Computed values

As measured, CaGeO3 (perovskite, Pnma) has a static permittivity of 25 (approximate, decompressed high-pressure phase, infrared reflectivity). When CaGeO3 perovskite (Pnma) (-0.5% axial strain in the [001] direction) is calculated with r²SCAN, the static dielectric constant κ is 18.
We ran GGA-PBEsol on Ca2SSb2Sr2 (I4/mmm) (remark: doubtful) and found that its static dielectric constant κ is 32.